[WC] MgSnS2 [P3m1]: effective mass of electrons = 0.35 m0
[DFT-r2SCAN] Rb2SeF4Br2 [I4/mmm] (remark: doubtful): effective mass of electrons = 0.60 m0
[HISS] Si3Ge2Sn [Imm2]: effective mass of electrons = 0.27 m0
[DFT-PBEsol] Ca2SnF8 [C2/m]: effective mass of electrons = 0.76 m0
[MGGAC] ScBiS2 [P1]: effective mass of electrons = 0.49 m0
[DFT-PBEsol] K2CaMg2Te4 [C2/m]: effective mass of electrons = 0.21 m0
[DFT-HSE06] AgYS2 [I41/amd]: effective mass of electrons = 0.27 m0
[TASK] SrGaSb [P3m1] (remark: doubtful): effective mass of electrons = 0.21 m0